{"compound": "amorphous 2:1:1 indium-gallium-zinc oxide", "system": "In atom (bonded to 6 O at 2.16 to 2.29 Å), defect-free, quenched sample 2", "method": "DFT-r2SCAN", "remark": "such values missed their lab check, which had only other elements; a learned potential made the glass", "C_Q(¹¹⁵In) [MHz]": 133, "EFG asymmetry parameter η": 0.68}
{"compound": "sphalerite-type GaN with Er occupying 50% of the cation sublattice", "system": "stress-free, one quasi-random Ga24Er24N48 cell", "method": "DFT (LDA)", "remark": "not checked against measurements", "ΔE vs. wurtzite (B4) [meV per formula unit]": 115.8}
{"compound": "bare Ru(0001)", "system": "reaction [C5H6O2]H* + Ta(NMe2)5 → [C5H6O2]Ta(NMe2)4* + HNMe2 (Ta(NMe2)5 = pentakis(dimethylamido)tantalum) at a full inhibitor layer of acetylacetone (enol) (bound by Hacac → C5H7O2* + ½ H2; 2.5 per nm²), 1.57 nm² cell", "method": "rev-vdW-DF2//r2SCAN+rVV10", "remark": "not checked against measurements; from a constrained structure, not a true saddle", "energy of the transition state with respect to the separated reactants [eV]": 0.09, "barrier height measured from the adsorbed state [eV]": 0.99}
{"compound": "an isolated pair of neutral Cl and Tc atoms", "system": "lowest electronic state found, head-on collision, by centre-of-mass energy", "method": "scalar-relativistic Hartree-Fock", "remark": "not checked against measurements", "r_min at 1000 eV [Å]": 0.552, "r_min at 3000 eV [Å]": 0.3772}
{"compound": "amorphous InGaZnO4 (a-InGaZnO4)", "system": "Ga atom (neighbours O at 1.84, 1.84 and 1.86 Å; nearest metal Zn at 2.80 Å; 1.63 Å from the defect) with the most spin in its sphere at an O vacancy (charge +1; the missing O was bonded to 2 Ga and 2 Zn; nearest metals Ga at 1.6 Å, Zn at 1.9 Å, Zn at 2.4 Å, Ga at 2.4 Å and Zn at 3.5 Å)", "method": "DFT-r2SCAN", "remark": "not checked against measurements; a learned potential made the glass; this method's Ga and In couplings were 30 to 70% too small in two measured radicals; the isotropic part lacks core polarization; this form is never the stable one in HSE06", "⁶⁹Ga isotropic HFC constant [MHz]": 1094, "principal value of A(⁶⁹Ga) with the smallest magnitude [MHz]": 1032, "⁶⁹Ga hyperfine principal value (intermediate in magnitude) [MHz]": 1036, "⁶⁹Ga hyperfine tensor eigenvalue of greatest magnitude [MHz]": 1214}
{"compound": "hydrogen-passivated Si(111) surface with one H per outermost Si atom", "system": "Mo atom (in ClMoO2; bonded to 2 O and Cl, and to Si of the surface) of the adsorbed product of the step Si-H* + MoO2Cl2 → Si-MoO2Cl* + HCl, coverage 0.87 per nm²", "method": "r2SCAN ΔSCF on r2SCAN+rVV10 geometries", "remark": "not checked against measurements; the product may have lower forms; less sure for a transition metal in a compound", "molybdenum 3d5/2 binding-energy shift due to initial-state effects, relative to Mo bonded to 2 O and 2 Cl in an isolated MoO2Cl2 molecule [eV]": -1.26}
{"compound": "gaseous BBr3(thf)⁺", "system": "doublet, cation of: tribromo(tetrahydrofuran)boron", "method": "ωB97X-D3(BJ)", "minimum B–Br distance between central atom and ligand [Å]": 1.912, "maximum centre-to-ligand B–Br distance [Å]": 2.063, "B-O internuclear distance [Å]": 1.472, "smallest angle subtended at boron by two bonded bromine atoms [deg]": 85, "largest Br–B–Br bond angle [deg]": 116, "Br-B-O bond angle (min.) [deg]": 111}
{"compound": "gas-phase dissociative ionization e⁻ + Se(tBu)Cl → Se(tBu) + Cl⁺ + 2 e⁻", "method": "B2GP-PLYP-D3(BJ)//ωB97X-D3(BJ)", "remark": "not checked against measurements", "0 K thermochemical limit for the reaction [eV]": 15.56}